First-principles data

Compound  Case  Theory  Remark  log10 of the reverse-reaction rate per second with zero-point vibrational energy correction, 125 °C  log10 of the reverse-reaction rate per second with zero-point vibrational energy correction, 400 °C
Si dangling bond with two Si and one O back bonds near the Si(001)/SiO$_{2}$ interface  1.2 Å into the Si from interface 1, total charge 0, reaction: Si-H + H2O → Si-OH + H2  RPBE + transition-state theory with a kT/h prefactor  one path at one site in one model; the products have a lower arrangement; not checked against measurements  0.9  6.0